TaAlO3 (#12)
functional: HSE
magnetic moment: 0.00 μB/atom

Nb5Ir (Cmmm)
functional: r²SCAN
magnetic moment: 0.00 μB/atom